We ran WC on Pd3C (P6322) and found that its density of states within about 0.4 eV of the Fermi energy is 0.441 states/eV per atom. When cubic Np3Se4 (No. 220) is calculated with DFT-r2SCAN, the density of states within about 0.4 eV of the Fermi energy is 0.773 states/eV per atom, the spin polarization near the Fermi level is 90.94 % and the maximum spin magnetic moment on a single atom is 4.138 μ_B. When TaSe2 (R-3m) is calculated with DFT (LDA), the density of states within about 0.4 eV of the Fermi energy is 0.501 states/eV per atom. When a Cu substitutional on Ni (Cu_Ni) (site 2 of 4) in tetragonal Ni4PdPt3 (No. 99) (25% Cu) is calculated with optB88-vdW, the density of states within about 0.4 eV of the Fermi energy is 1.287 states/eV per atom, the spin polarization near the Fermi level is -34.91 %, the cell spin magnetic moment is 3.242 μ_B and the maximum spin magnetic moment on a single atom is 0.772 μ_B. We ran DFT-r2SCAN on Cu substituting for Ru (next to 6 Co and 6 Ru) in Ru2Co3Ni2 (R3m) (12.5% Cu) and found that its density of states within about 0.4 eV of the Fermi energy is 1.124 states/eV per atom, its spin polarization near the Fermi level is -40.16 %, its cell spin magnetic moment is 31.6 μ_B and its maximum spin magnetic moment on a single atom is 2.051 μ_B. We ran OFR2 on W substituting for Mo in VMoO5 (P4/n) (1 in 4) and found that its density of states within about 0.4 eV of the Fermi energy is 0.123 states/eV per atom, its spin polarization near the Fermi level is 34.54 % and its maximum spin magnetic moment on a single atom is 0.832 μ_B. We ran r²SCAN+rVV10 on a Br substitutional on S (Br_S) (site 2 of 4) in monoclinic Y5S7 (No. 12) (1 in 21) and found that its density of states within about 0.4 eV of the Fermi energy is 0.235 states/eV per atom. When D0c AlPt3 is calculated with N12, the density of states within about 0.4 eV of the Fermi energy is 0.528 states/eV per atom. We ran DFT-r2SCAN on monoclinic Ir6MnTi5 (No. 10) (remark: not the ground state) and found that its density of states within about 0.4 eV of the Fermi energy is 0.623 states/eV per atom, its spin polarization near the Fermi level is -11.19 %, its Voigt–Reuss–Hill shear modulus is 98.67 GPa, its VRH Young's modulus is 259.8 GPa, its maximum spin magnetic moment on a single atom is 3.983 μ_B and its Poisson's ratio (Hill) is 0.316. We ran DFT-HSE06 on triclinic Cr5Re (No. 2) and found that its density of states within about 0.4 eV of the Fermi energy is 0.553 states/eV per atom. When a neutral Rh-on-Pt antisite in Sc2Rh4Pt2B (I4/mmm) (36-atom cell) is calculated with rev-vdW-DF2, the density of states within about 0.4 eV of the Fermi energy is 0.636 states/eV per atom. When Sc substituting for Ge in Y5Ge3 (P63/mcm) (16.7% Sc) is calculated with rMS-RPBEl, the density of states within about 0.4 eV of the Fermi energy is 0.840 states/eV per atom. We ran GAM on a neutral Mg vacancy defect (Vac_Mg) in rhombohedral ScMgS2 (No. 166) (28-atom cell) and found that its density of states within about 0.4 eV of the Fermi energy is 0.427 states/eV per atom. When Ca4MgGa3 (P4/mmm) is calculated with DFT-r2SCAN, the density of states within about 0.4 eV of the Fermi energy is 0.434 states/eV per atom. When monoclinic FeNbSe2 (No. 14) is calculated with rMS-RPBEl, the density of states within about 0.4 eV of the Fermi energy is 0.428 states/eV per atom, the spin polarization near the Fermi level is -12.66 % and the maximum spin magnetic moment on a single atom is 2.336 μ_B. When a vanadium substitutional on W in rhombohedral WHf2Cr2C5 (No. 166) (1 in 4) is calculated with r²SCAN+rVV10, the density of states within about 0.4 eV of the Fermi energy is 0.327 states/eV per atom, the spin polarization near the Fermi level is 36.10 %, the cell spin magnetic moment is 16.59 μ_B and the maximum spin magnetic moment on a single atom is 2.203 μ_B. We ran DFT-HSE06 on a Rh substitutional on Co (Rh_Co) in tetragonal CoCaSi (No. 129) (1 in 8) and found that its density of states within about 0.4 eV of the Fermi energy is 0.364 states/eV per atom. When a neutral Ga vacancy defect (Vac_Ga) in tetragonal AlGaAu2Ca (No. 129) (30-atom cell) is calculated with DFT-HSE06, the density of states within about 0.4 eV of the Fermi energy is 0.366 states/eV per atom. When an Ag substitutional on Si (Ag_Si) in tetragonal Zr2Si (No. 140) (1 in 8) is calculated with DFT-r2SCAN, the density of states within about 0.4 eV of the Fermi energy is 0.652 states/eV per atom. We ran DFT-HSE06 on tetragonal ZnCu4Sr2Si3 (No. 115) and found that its density of states within about 0.4 eV of the Fermi energy is 0.336 states/eV per atom. When neutral Zn on the Zr site (Zn_Zr) (next to 3 Sc, 12 Zn and 1 Zr) in trigonal Zn8Zr3Sc (No. 156) (36-atom cell) is calculated with DFT-r2SCAN, the density of states within about 0.4 eV of the Fermi energy is 0.739 states/eV per atom. We ran DFT-r2SCAN on neutral Pd on the Se site (Pd_Se) (3-fold site) in tetragonal Pd5Se8 (No. 119) (26-atom cell) and found that its density of states within about 0.4 eV of the Fermi energy is 0.434 states/eV per atom. When a Hg substitutional on Al (Hg_Al) (8-fold site) in monoclinic Al9Ag2Ca3 (No. 12) (1 in 18) is calculated with r²SCAN+SOC, the density of states within about 0.4 eV of the Fermi energy is 0.246 states/eV per atom. We ran DFT-PBEsol on a neutral Sn vacancy defect (Vac_Sn) (site 1 of 3) in rhombohedral Sn3Ge3Si8 (No. 160) (42-atom cell) and found that its density of states within about 0.4 eV of the Fermi energy is 0.144 states/eV per atom.